Simulation summary

Formula & Symmetry & System & Functional & Hole eff. mass (directional harmonic avg.) [m₀] \\
\hline
RhKSe₂ & R3̄m, rhombohedral & +2% uniaxial strain along [0001] & MVS & 1.327 \\